Simulation summary

formula; case; functional; remark; result
adsorbed MoI₄ on Mo(110) with preadsorbed I at 5.3 atoms/nm²; lateral cell area: 1.12 nm²; optB88-vdW//rev-vdW-DF2; "the same calculation in rev-vdW-DF2 missed its lab check on clean surfaces; an adsorbed state may be short-lived"; surface binding energy of the adsorbate, Eb (negative if bound) -0.74 eV
Ti(NMe2)4 adsorbed on hydroxylated rutile SnO2(110), with 4.7 terminal OH and 4.7 bridging OH per nm²; adsorbed without dissociation, 0.78/nm²; r2SCAN+rVV10; "not checked against measurements; the gap nearly closes, so it's sensitive to the cell and method; depends on the slab's thickness; at best metastable, as a reacted form is lower in r2SCAN+rVV10"; adsorption energy, negative when adsorption is favourable -0.90 eV
O2 adsorbed on Rh(211) precovered with 7.5 O per nm²; 1.07 nm² cell; optB88-vdW//rev-vdW-DF2; "the same calculation in rev-vdW-DF2 missed its lab check on clean surfaces; an adsorbed state may be short-lived"; surface binding energy of the adsorbate, Eb (negative if bound) -1.25 eV
AlI3 adsorbed on Al-terminated θ-CuAl2(001) precovered with 8.2 Cl per nm²; 1.46 nm² cell; r2SCAN+rVV10//rev-vdW-DF2; "the same calculation in rev-vdW-DF2 missed its lab check on clean surfaces; the surface itself rearranges; the layer rearranges into a higher form than its reference, and a lower one may exist"; surface binding energy of the adsorbate, Eb (negative if bound) -0.97 eV
iPrOH adsorbed on Si(111), with one Cl on each top Si atom; adsorbed without dissociation, 0.87/nm²; rev-vdW-DF2//r2SCAN+rVV10; not checked against measurements; adsorption energy, negative when adsorption is favourable -0.24 eV
MeOH adsorbed on AlN(10-10), with one OH on each top Al and one H on each top N; adsorbed without dissociation, 1.08/nm²; ωB97M-V//r2SCAN+rVV10; "not checked against measurements; the surface is metastable, as it has a lower form"; adsorption energy, negative when adsorption is favourable -0.64 eV
Al(C2H5)2F adsorbed on Al-terminated NiAl(100); -; RPBE//rev-vdW-DF2; "the same calculation in rev-vdW-DF2 missed its lab check; some starts fell apart, so it may be short-lived"; "surface binding energy of the adsorbate, Eb (negative if bound) -1.09 eV; E_form using solid Al and CH₄, HF and H₂ gases as references 0.85 eV"
GaMe3 adsorbed on GaN(0001), with three Cl for every four top Ga atoms; coverage 0.95 per nm², intact; HSE06-D3//r2SCAN+rVV10; "not checked against measurements; partly dissociated, with a bond stretched by over 18%; the slab has an unscreened polarization field; at best metastable, as a reacted form is lower in r2SCAN+rVV10; a bond of the surface opens"; adsorption energy, negative when adsorption is favourable -0.86 eV
Mo(CO)6 adsorbed on bare monoclinic HfO2(001); coverage 0.95 per nm², intact; HSE06-D3//r2SCAN+rVV10; "not checked against measurements; the surface is metastable, as it has a lower form; a bond of the surface opens"; adsorption energy, negative when adsorption is favourable -2.53 eV
SiCl4 adsorbed on Si-terminated tetragonal MoSi2(112) precovered with 3.6 (Cp) per nm²; lateral cell area: 1.65 nm²; rev-vdW-DF2; "this method missed its lab check on clean surfaces; the search may have missed a lower arrangement of the layer"; surface binding energy of the adsorbate, Eb (negative if bound) -0.37 eV
GaMe3 adsorbed on hydroxylated MgO(111), with 13.1 bridging OH per nm²; coverage 1.09 per nm², intact; RPBE-D3//r2SCAN+rVV10; not checked against measurements; adsorption energy, negative when adsorption is favourable -1.11 eV
dicobalt hexacarbonyl tert-butylacetylene adsorbed on hydroxylated hexagonal La2O3(0001), with 10.0 OH per nm²; adsorbed without dissociation, 0.83/nm²; ωB97M-V//r2SCAN+rVV10; "not checked against measurements; one of several forms of this termination; the surface is metastable, as it has a lower form; a bond of the surface opens"; adsorption energy, negative when adsorption is favourable -1.51 eV
MeOH adsorbed on β-Si3N4(10-10) with 4.5 NH2 and 4.5 NH per nm²; coverage 0.76 per nm², intact; r2SCAN+rVV10; not checked against measurements; adsorption energy, negative when adsorption is favourable -0.68 eV
SiHCl₃ on TaSi₂(101̄2) with Si termination and an I precoverage of 6.5 per nm²; lateral cell area: 1.53 nm²; rev-vdW-DF2; "this method missed its lab check on clean surfaces; the surface itself rearranges; an adsorbed state may be short-lived; the search may have missed a lower arrangement of the layer"; "surface binding energy of the adsorbate, Eb (negative if bound) -0.38 eV; adsorption energy relative to that on the clean surface (positive = destabilized) 0.02 eV"
Si2H6 adsorbed on Ru(10-15) precovered with 8.9 O per nm²; 1.35 nm² cell; optB88-vdW//rev-vdW-DF2; "the same calculation in rev-vdW-DF2 missed its lab check on clean surfaces; it may split as it lands; the search may have missed a lower arrangement of the layer"; surface binding energy of the adsorbate, Eb (negative if bound) -1.10 eV
Mo(C₆H₆)₂ adsorbed on the (110) facet of Mo₅Si₃ with Si as the terminating layer; -; rev-vdW-DF2; this method missed its lab check; "surface binding energy of the adsorbate, Eb (negative if bound) -1.07 eV; E_form (ref. Mo(s), CH₄(g), H₂(g)) 13.13 eV"
GaMe3 adsorbed on 4H-SiC(000-1), with one H on each top C atom; coverage 1.02 per nm², intact; ωB97M-V//r2SCAN+rVV10; not checked against measurements; adsorption energy, negative when adsorption is favourable -0.53 eV
atomic I adsorbed on Al-terminated D023-ZrAl3(110); -; rev-vdW-DF2; this method missed its lab check; "surface binding energy of the adsorbate, Eb (negative if bound) -3.10 eV; formation energy referenced to gas-phase HI and H₂ -1.98 eV"
SiH2I2 adsorbed on Si-terminated tetragonal WSi2(112) precovered with 5.6 I per nm²; 1.24 nm² cell; RPBE//rev-vdW-DF2; "the same calculation in rev-vdW-DF2 missed its lab check on clean surfaces; the surface itself rearranges; the layer has a lower arrangement that the search missed; may include a further rebuilding of the surface"; "surface binding energy of the adsorbate, Eb (negative if bound) 0.26 eV; adsorption energy relative to that on the clean surface (positive = destabilized) 0.08 eV"
CH₂CCHCCH on Al/Ir-terminated IrAl(110) at an initial Al adatom coverage of 11.7 × 10¹⁴ cm⁻²; lateral cell area: 1.02 nm²; RPBE//rev-vdW-DF2; "the same calculation in rev-vdW-DF2 missed its lab check on clean surfaces; the surface itself rearranges; an adsorbed state may be short-lived"; "surface binding energy of the adsorbate, Eb (negative if bound) -2.53 eV; adsorption energy relative to that on the clean surface (positive = destabilized) -0.30 eV"
Co(Me-amd)2 adsorbed on Si-terminated CoSi2(111) precovered with 8.1 H per nm²; 1.49 nm² cell, Me-amd: N,N'-dimethylacetamidinate; rev-vdW-DF2; "this method missed its lab check on clean surfaces; it may split as it lands; the layer has a lower arrangement that the search missed"; surface binding energy of the adsorbate, Eb (negative if bound) -4.30 eV
Cl₂/wz-ZnO(101̄0) (clean); adsorbed without dissociation, 0.75/nm²; HSE06-D3//r2SCAN+rVV10; "not checked against measurements; at best metastable, as a reacted form is lower in r2SCAN+rVV10"; adsorption energy, negative when adsorption is favourable -0.71 eV
SiH₂I₂ on Mo₃Si(110) with Si termination and an Cl precoverage of 8.9 per nm²; lateral cell area: 1.35 nm²; r2SCAN+rVV10//rev-vdW-DF2; "the same calculation in rev-vdW-DF2 missed its lab check on clean surfaces; it may split as it lands"; surface binding energy of the adsorbate, Eb (negative if bound) -0.42 eV
AsH₃/a-Al₂O₃ (7.2 F nm⁻²); adsorbed without dissociation, 0.90/nm²; rev-vdW-DF2//r2SCAN+rVV10; "not checked against measurements; one small patch, and a learned potential made the glass; the surface is metastable, as it has a lower form"; adsorption energy, negative when adsorption is favourable -0.62 eV
acetylacetone (enol) adsorbed on bare zinc-blende ZnS(110); adsorbed without dissociation, 0.82/nm²; rev-vdW-DF2//r2SCAN+rVV10; the same calculation in r2SCAN+rVV10 missed its lab check; adsorption energy, negative when adsorption is favourable -0.87 eV
Sc(MeCp)3 adsorbed on Al/Sc-terminated Al3Sc(111) precovered with 15.3 Al per nm²; lateral cell area: 2.03 nm²; optB88-vdW//rev-vdW-DF2; "the same calculation in rev-vdW-DF2 missed its lab check on clean surfaces; the surface itself rearranges"; "surface binding energy of the adsorbate, Eb (negative if bound) -1.69 eV; adsorption energy relative to that on the clean surface (positive = destabilized) 0.02 eV"
atomic Cl on Al–Co-terminated CoAl(110) in the presence of 6.6 adsorbed CH₃ per nm²; lateral cell area: 0.91 nm²; optB88-vdW//rev-vdW-DF2; the same calculation in rev-vdW-DF2 missed its lab check on clean surfaces; "surface binding energy of the adsorbate, Eb (negative if bound) -3.18 eV; adsorption energy relative to that on the clean surface (positive = destabilized) 0.57 eV"
CH₃CHCH₂ on η2-CuAl(001) with mixed Al/Cu termination (cell axes ordered b < c < a); -; optB88-vdW//rev-vdW-DF2; the same calculation in rev-vdW-DF2 missed its lab check; "surface binding energy of the adsorbate, Eb (negative if bound) -1.39 eV; formation energy referenced to gas-phase CH₄ and H₂ 1.41 eV"
SiH₄(ads) on NiSi₂(111) (Si-term., 5.2 CH₂CHCH₂/nm² preadsorbed); lateral cell area: 1.15 nm²; RPBE//rev-vdW-DF2; "the same calculation in rev-vdW-DF2 missed its lab check on clean surfaces; the surface itself rearranges; the layer has a lower arrangement that the search missed; the search may have missed a lower arrangement of the layer"; "surface binding energy of the adsorbate, Eb (negative if bound) 0.11 eV; adsorption energy relative to that on the clean surface (positive = destabilized) 0.02 eV"
AlEt3 adsorbed on Ge(100)-(2×1), with one OH and one H on each dimer, and every OH on the same side of the row; coverage 0.78 per nm², intact; HSE06-D3//r2SCAN+rVV10; "not checked against measurements; counts from the monomer, though the vapour can be largely dimers; at best metastable, as a reacted form is lower in r2SCAN+rVV10"; adsorption energy, negative when adsorption is favourable -1.69 eV
CH₃ surface species on the silicon termination of C54-TiSi₂(111) with N(CH₃)₂ preadsorbed at an areal density of 3.7 nm⁻²; lateral cell area: 1.36 nm²; optB88-vdW//rev-vdW-DF2; the same calculation in rev-vdW-DF2 missed its lab check on clean surfaces; "surface binding energy of the adsorbate, Eb (negative if bound) -1.97 eV; adsorption energy relative to that on the clean surface (positive = destabilized) 0.14 eV"
octafluorocyclobutane adsorbed on bare Pd(111); adsorbed without dissociation, 0.95/nm²; r2SCAN+rVV10; this method missed its lab check; adsorption energy, negative when adsorption is favourable -0.48 eV